Computed values

compound & symmetry & functional & remark & highest-frequency Γ mode without LO–TO splitting [cm⁻¹] \\
\hline
KLuTe$_2$ (potassium lutetium telluride) & No. 166 & PBEsol & without LO-TO splitting & 147 \\